According to DFT-HSE06, BaBiSbO₆ [P312] has an electron effective mass m* of 0.48 m₀. Experiment gives unstrained C (diamond, Fd-3m) an electron mass of 0.386 m_e (single crystal, conductivity, time-resolved cyclotron resonance). At the DFT-r2SCAN level, C [C2/m] (-1% uniaxial strain along [100]) shows an electron effective mass m* of 0.42 m₀. At the GFN1-xTB (tight binding) level, C₄Si [R3m] (+2.4% uniaxial strain along [0001]) shows an electron effective mass m* of 0.83 m₀. At the DFT-PBEsol level, InSbF6 [R-3] (remark: doubtful: two programs disagree under PBEsol) shows an electron effective mass m* of 0.86 m₀. At the r²SCAN+D3(BJ) level, As₂S₃ [P-1] (remark: doubtful) shows an electron effective mass m* of 0.88 m₀. At the SCAN+rVV10 level, C₆H₄N₂O₄ [P2₁/c] shows an electron effective mass m* of 2.88 m₀. At the DFT-HSE06 level, Cs₂PdF₃Br [Amm2] (remark: doubtful) shows an electron effective mass m* of 2.01 m₀. According to DFT-PBEsol, Rb2MgPo2 [Ibam] has an electron effective mass m* of 0.17 m₀. According to DFT-PBEsol, CoGeF₄ [C2/c] (remark: doubtful) has an electron effective mass m* of 7.69 m₀. In the lab, unstrained Kr (solid, Fm-3m) shows an electron mass of 0.5 m_e (from Wannier series of methyl iodide impurity, impurity absorption spectra). According to mBEEF, Kr [Fm-3m] (+2% biaxial strain in the (111) plane) has an electron effective mass m* of 0.55 m₀. According to DFT-r2SCAN, AgGaTeS [I212121] has an electron effective mass m* of 0.13 m₀. According to r²SCAN+rVV10, GeFBr [P21/m] (remark: doubtful) has an electron effective mass m* of 0.36 m₀. According to HSE06+D3(BJ), C₁₀H₆Cl₂N₂S₂ [P-1] has an electron effective mass m* of 0.90 m₀. At the DFT-PBEsol level, Li₅BiO₅ [C2/m] shows an electron effective mass m* of 0.53 m₀. According to DFT-r2SCAN, LiP₃O₈ [C2/m] (remark: doubtful) has an electron effective mass m* of 0.77 m₀. At the DFT-r2SCAN level, AgBiSiSe₄ [I-4] shows an electron effective mass m* of 0.51 m₀. At the MS-PBEl level, CsRbAs2O5 [P1] shows an electron effective mass m* of 1.25 m₀. At the DFT-PBEsol level, SrCuInS₃ [Cmcm] shows an electron effective mass m* of 0.19 m₀. According to DFT-PBEsol, Li₆MoO₆ [R-3] has an electron effective mass m* of 1.78 m₀. According to rVV10, C₄H₆N₄O₃S₂ [P-1] (-0.5% biaxial strain in the (100) plane) has an electron effective mass m* of 2.77 m₀. At the PBEsol+D3(BJ) level, HgAl₂Po₄ [I-4] shows an electron effective mass m* of 0.04 m₀. According to r²SCAN+D3(BJ), Hf₂Ti₂SnS₁₀ [C2/m] (+2.4% biaxial strain in the (100) plane, other dimensions held) has an electron effective mass m* of 0.85 m₀. At the HSE06+D3 level, C₄H₈N₂O₂Se [P-1] (+1.5% uniaxial strain along [010]) (remark: doubtful: the differences between the cells may be largely numerical noise or rounding) shows an electron effective mass m* of 3.20 m₀. At the AM05 level, Al₂SSe₂ [I4₁md] (at 2 GPa) shows an electron effective mass m* of 0.44 m₀.